DFT results

Calculations on FeTaNbS6 (space group P1) with vdW-DF-cx yield a mixing energy relative to FeTa2S6 and FeNb2S6 in the Cm structure of -0.245 meV per atom.